Calculated properties

Within RPA@r2SCAN, beryllium telluride (space group #216) is found to have a ΔHf of -0.56 eV atom⁻¹. Within r²SCAN, Au2CuSn (space group #160) is found to have a mean atomic volume of 18.9 Å³/atom.